First-principles data

compound, space group, method, longest distance from Br to its first shell of neighbours [Å]
Br2Cl3F3, Cm, PBE+D3(BJ), 2.581